First-principles data

Formula, Space group, Case, Theory, Remark, Result
wurtzite ZnO, P63mc, "Ag on Zn's site next to a vacancy of Zn, charge +1, spin 1, about C1 symmetry, nucleus: O with 3 Zn at 1.97 to 1.99 Å and 1 Ag at 2.25 Å, 6.25 Å from the atom with the most spin", DD-PBE0 on HSE06 geometries, the ground state is unsure, isotropic ¹⁷O hyperfine coupling a 16.5 MHz; axial ¹⁷O hyperfine coupling b (A∥ = a + 2b) 12.3 MHz; quadrupole coupling eQVzz/h of ¹⁷O -3.89 MHz; net spin on the atom (in its Voronoi cell) -0.149 electrons
amorphous In-Ga-O with In:Ga = 2:1, -, "O atom (bonded to 3 Ga; to 1 In and 3 Ga without the defect; 2.64 Å from the defect) at an O vacancy with one H 4.1 Å away (charge -1; as H on metal; the missing O was bonded to 1 In and 2 Ga; the metals nearest to the vacant site are In at 1.6 Å, In at 1.6 Å, In at 2.9 Å, In at 3.2 Å and Ga at 3.5 Å)", r2SCAN, "such values missed their lab check; a learned potential made the glass; metals trap two of the electrons, and in HSE06 such forms are almost never as stable as charge +1", quadrupole coupling C_Q of ¹⁷O 3.40 MHz; field-gradient asymmetry η 0.23
hydroxylated (001) surface of monoclinic ZrO₂ with 7.5 bridging OH groups per nm², -, "adsorbed product of the step O-H* + AlEt3 → O-AlEt2* + C2H6, at a coverage of 0.93/nm²", r2SCAN on r2SCAN+rVV10 geometries, the product may have lower forms, shift of the vacuum level by the adsorbate (relative to the adsorbate-free surface) 0.26 eV
N out-diffusion at the W(110) surface, -, "N overlayer of areal density 10.5 nm⁻² (6 atoms per cell), most weakly held atom rising from its optimal site 2.15 to 4.3 Å beneath the surface to its optimal site no more than 2.15 Å beneath it, remainder left adsorbed", BEEF-vdW on rescaled rev-vdW-DF2 geometries, not checked against measurements, overall barrier (without zero-point energy) 1.20 eV
amorphous In-Ga-O with In:Ga = 1:2, -, "O atom (bonded to 2 In and 1 Ga; 3.12 Å from the defect) at an O vacancy (charge 0; the missing O was bonded to 1 In and 2 Ga; nearest metals Ga at 1.5 Å, In at 1.9 Å, Ga at 2.4 Å, In at 3.2 Å and Ga at 3.6 Å)", r2SCAN, not checked against measurements; a learned potential made the glass; with the core hole its sign may differ, initial-state O 1s binding-energy shift (relative to its element's mean in the defect-free film) -0.33 eV; initial-state O 1s binding-energy shift (relative to the same atom without the defect) -0.07 eV
gas-phase protolysis TaH2(CH3O)Cp2 + CH3OH → TaH(CH3O)2Cp2 + H2, -, -, r2SCAN-D4//ωB97X-D3(BJ), "the same calculation in ωB97M-V missed its lab check on activation energies; part of the path wasn't followed, so the barrier may be higher", "activation enthalpy at 298 K (from separated reactants, singlet path) 61.6 kJ/mol"
SiO2 on the polar faces of 4H-SiC, -, added Cl atom (bonded to 1 Si at 2.01 Å; 5.5 Å into the amorphous SiO2 from the interface at the Si face (0001) of 4H-SiC) at a Si dangling bond (backed by three O) with added Cl (charge 0; 5.0 Å into the amorphous SiO2 from the interface at the Si face (0001) of 4H-SiC) in a stack, PBEsol ΔSCF on HSE06 geometries, atoms' shifts narrowly missed their lab check; one small model of the interface, "core-level Cl 2p3/2 binding energy (from the valence band maximum of 4H-SiC, calibrated to one measured line) 198.68 eV"
m-hafnium(IV) oxide, -, "defect pair of tungsten substituting for hafnium and silicon substituting for hafnium, charge 0, spin 1, about C1 symmetry, nucleus: O with 1 W at 2.05 Å and 2 Hf at 2.07 to 2.13 Å, 2.05 Å from the atom with the most spin", DD-PBE0 on HSE06 geometries, -, isotropic ¹⁷O hyperfine coupling a 2.28 MHz; axial ¹⁷O hyperfine coupling b (A∥ = a + 2b) 2.16 MHz; quadrupole coupling eQVzz/h of ¹⁷O -2.85 MHz; net spin on the atom (in its Voronoi cell) 0.059 electrons
wurtzite BeO, P63mc, "S on O's site next to a vacancy of O, in the lowest form on its migration path", r2SCAN, a rival form or path lies close; not checked against measurements, "relaxation volume (charge +2, Fermi level at the valence band top) 17.6 Å³; relaxation volume (charge +2, Fermi level at the conduction band bottom) 33.4 Å³"
amorphous In-Zn-O with In:Zn = 1:5, -, "Zn atom (bonded to 4 O; 2.84 Å from the defect) at interstitial H (charge -1; as a hydroxyl; nearest metals Zn at 2.3 Å, Zn at 2.5 Å, Zn at 2.5 Å, Zn at 2.5 Å and In at 2.8 Å)", r2SCAN, "such values missed their lab check; a learned potential made the glass; it may ionize in a larger cell; metals trap two of the electrons, and in HSE06 such forms are almost never as stable as charge +1; includes a lasting rearrangement of the glass", quadrupole coupling C_Q of ⁶⁷Zn 24.4 MHz; field-gradient asymmetry η 0.84
H-terminated Ge(111) (one H per surface Ge atom), -, "etch step (*Ge)SiH(OH)2 + HF(g) + H2O(g) → *GeH + H2O(g) + SiHF(OH)2(g) (HF breaking the last Si-Ge back bond, with H2O as the proton's relay), periodic slab with a lateral area of 1.25 nm²", HSE06-D3(BJ)//r2SCAN+rVV10, "its k-points omit Γ, so the gap may be too wide", "calculated gap of the thin slab with its surface states (before the step) 1.82 eV; highest occupied level of the slab (before the step, relative to vacuum) -5.21 eV; lowest unoccupied level of the slab (before the step, relative to vacuum) -3.40 eV; calculated gap of the thin slab with its surface states (after the step, with any gaseous product gone) 1.82 eV; highest occupied level of the slab (after the step, with any gaseous product gone, relative to vacuum) -4.87 eV; lowest unoccupied level of the slab (after the step, with any gaseous product gone, relative to vacuum) -3.06 eV"
silicon carbodiimide nitride (Si₂CN₄), "Aea2, orthorhombic", palladium substituting for silicon, G0W0@r2SCAN + r2SCAN relaxation energies, less sure for a partly filled d or f shell; a charge may not be stable; an unsure finite-size correction; the carriers may be the host's own; the host's gap may be too narrow; not converged with the cell's size; not checked against measurements, transition level above valence band (-3/-4) 6.45 eV
non-crystalline In–Ga–Zn oxide with [In]:[Ga]:[Zn] = 3:1:1, -, "In atom (bonded to 5 O; 3.43 Å from the defect) at interstitial H (charge -1; as H on metal; nearest metals Zn at 1.6 Å, In at 1.9 Å, In at 3.0 Å, In at 3.4 Å and In at 3.5 Å)", r2SCAN, "not checked against measurements; a learned potential made the glass; usually not the lowest form at this charge; without the cell's charged background, about 0.2 eV higher per unit of positive charge; with the core hole its sign may differ", initial-state In 1s binding-energy shift (relative to its element's mean in the defect-free film) 0.15 eV; initial-state In 1s binding-energy shift (relative to the same atom without the defect) 0.04 eV
Ru(0001)-(2×2) with 0.25 ML of O in hcp sites, -, "C atom (in a molecule with no bond to the surface; bonded to 3 H and O) of intact adsorbed SiMe3(OMe), at a coverage of 0.99/nm²", r2SCAN ΔSCF on r2SCAN+rVV10 geometries, "its lab check passed, but had no case like this", "core-level C 1s binding energy (from the Fermi level, calibrated to one measured line) 286.14 eV"
single Zn atom adsorbed at a close-packed step of Ag(100), -, -, RPBE, -, energy at the step's foot relative to the terrace -0.162 eV
hydroxylated bixbyite In₂O₃(111) surface with 3.4 bridging OH groups per nm², -, "surface In atom (bonded to 5 O, and to F of the adsorbate; 1.7 Å below the adsorbate-free surface's top heavy atom) beside reacted HF (split into F (on In) and H (on O)), at a coverage of 0.56/nm²", HSE06 ΔSCF on r2SCAN+rVV10 geometries, "its lab check passed, but had no case like this; other products may be lower", core-level In 3d5/2 binding-energy shift (relative to the substrate's own line) 0.46 eV